gas-phase ion-pair formation e⁻ + RuMeCl2 → RuCl2⁻ + CH3⁺ + e⁻ | ωB97M-V//ωB97X-D3(BJ) (remark: not checked against measurements) | thermochemical threshold energy at 0 K 8.84 eV
a free-standing (101) film of 5 cation layers cut from tetragonal (P42/nmc) Hf0.5Zr0.5O2, indexed on a 3.6 × 3.6 × 5.2 Å cell, Hf and Zr in alternate planes, with 1 HF taken up on each face per 45 Å² cell | one-shot HSE06 on r2SCAN+rVV10 orbitals and geometries (remark: not checked against measurements; sensitive to the arrangement of H; the k-mesh can miss a band edge) | ionisation energy (face with the higher vacuum level) 8.43 eV | ionisation energy (face with the lower vacuum level) 8.35 eV | electron affinity (face with the higher vacuum level) 2.46 eV | electron affinity (face with the lower vacuum level) 2.38 eV | computed band gap (counting any surface states) 5.97 eV